| compound | case | theory | remark | zero-point correction to the activation barrier (from the adsorbed state) [eV] | zero-point correction to the transition-state energy (relative to the separated reactants) [eV] | zero-point correction to the reaction energy (from the separated reactants to the separated products) [eV] |
|---|---|---|---|---|---|---|
| β-Si3N4(0001) with 6.0 OH and 6.0 NH per nm² | etch step (*N)2(*NH)SiF + HF(g) + NH3(g) → (*N)2SiF2···*NH2 + NH3(g) (HF adding across the Si-N back bond (to *NH), with NH3 as the proton's relay), 1.50 nm² cell | r2SCAN+rVV10 | the surface is metastable, as it has a lower form | -0.04 | 0.13 | 0.15 |